Within PBE, ScB₂C₂ (space group Pbam) is found to have a bulk modulus of 191 GPa.
Within r2SCAN+rVV10, Cs₂Te₅ (cesium telluride) (space group Cmcm) is found to have a bulk modulus of 17 GPa.